Ba2BiTaO6 in I4/m, on the lattice of Sr2BiTaO6
functional: LDA
mean distance to the nearest neighbour: 2.126 Å
mean distance from the Ba site to its 4 nearest neighbours: 2.646 Å

Ba2ScVN4 in P4mm, -3.6% biaxial strain in (100), no Poisson relaxation
functional: PBE
mean distance to the nearest neighbour: 2.129 Å
shortest distance from Ba to its first shell of neighbours: 2.757 Å
longest distance from Ba to its first shell of neighbours: 3.362 Å

HfZrSe4, free-standing 2D crystal, biaxially strained in plane by +3%
functional: PBE
mean distance to the nearest neighbour: 2.711 Å
height between the outermost atoms: 3.056 Å
shortest distance from Zr to its first shell of neighbours: 2.729 Å
longest distance from Zr to its first shell of neighbours: 2.732 Å

Sr2NbTiO6 in P4/mmm, +3% biaxial strain in (110), no Poisson relaxation
functional: PBEsol
mean distance to the nearest neighbour: 2.167 Å
shortest distance from O to its first shell of neighbours: 2.012 Å
longest distance from O to its first shell of neighbours: 2.040 Å

InGaO3 in C2/m, keeping the InAlO3 lattice
functional: PBEsol
mean distance to the nearest neighbour: 1.945 Å
mean distance from the Ga site to its 6 nearest neighbours: 2.001 Å

Co3PdPt3 in R3, keeping the Co3PdNi3 lattice
functional: PBEsol
mean distance to the nearest neighbour: 2.430 Å
mean distance from the Pt site to its 12 nearest neighbours: 2.509 Å

NiBr2, sheet
functional: PBEsol
mean distance to the nearest neighbour: 2.501 Å
height between the outermost atoms: 2.767 Å
lattice constant a: 3.609 Å
mean distance from the Br site to its 3 nearest neighbours: 2.501 Å

VMoN2 in R-3m, on the lattice of TaMoN2
functional: PBE
mean distance to the nearest neighbour: 2.174 Å
mean distance from the V site to its 6 nearest neighbours: 2.154 Å

barium disilicide in P4132, keeping the SrSi2 lattice
functional: PBEsol
mean distance to the nearest neighbour: 2.664 Å
mean distance from the Ba site to its 8 nearest neighbours: 3.272 Å

Hf2ZrTiN4 in P2/m, -1.5% biaxial strain in (001), no Poisson relaxation
functional: PBEsol
mean distance to the nearest neighbour: 2.191 Å
shortest distance from Ti to its first shell of neighbours: 2.180 Å
longest distance from Ti to its first shell of neighbours: 2.181 Å

iron trigallide in P42/mnm, +3% biaxial strain in (001), no Poisson relaxation
functional: PBE
mean distance to the nearest neighbour: 2.437 Å
shortest distance from Ga to its first shell of neighbours: 2.434 Å
longest distance from Ga to its first shell of neighbours: 2.541 Å

wurtzite cadmium telluride, +3% biaxial strain in (0001), no Poisson relaxation
functional: PBE
mean distance to the nearest neighbour: 2.909 Å
shortest distance from Cd to its first shell of neighbours: 2.909 Å
longest distance from Cd to its first shell of neighbours: 2.930 Å

AgCuIn2Se2S2 in P-4, +1.6% biaxial strain in (100), no Poisson relaxation
functional: PBE
mean distance to the nearest neighbour: 2.486 Å
shortest distance from Se to its first shell of neighbours: 2.508 Å
longest distance from Se to its first shell of neighbours: 2.676 Å

cadmium(II) iodide, free-standing 2D crystal
functional: PBE
mean distance to the nearest neighbour: 3.031 Å
height between the outermost atoms: 3.438 Å
lattice constant a: 4.324 Å
mean distance from the Cd site to its 6 nearest neighbours: 3.031 Å

BaSrRu2O6 in Imm2, +2.4% biaxial strain in (001), no Poisson relaxation
functional: PBE
mean distance to the nearest neighbour: 2.162 Å
shortest distance from Ru to its first shell of neighbours: 2.037 Å
longest distance from Ru to its first shell of neighbours: 2.070 Å

SrY2Si2 in P4mm, uniaxial ε_[001] = +2%, ε_⊥ = 0
functional: PBE
mean distance to the nearest neighbour: 2.882 Å
shortest distance from Si to its first shell of neighbours: 2.792 Å
longest distance from Si to its first shell of neighbours: 3.064 Å